Simulation summary

| crystal | space group | theory | theoretical energy band gap [eV] |
|---|---|---|---|
| monoclinic SnTiSSe₃ | Cm, #8 | MVS | 0.5 |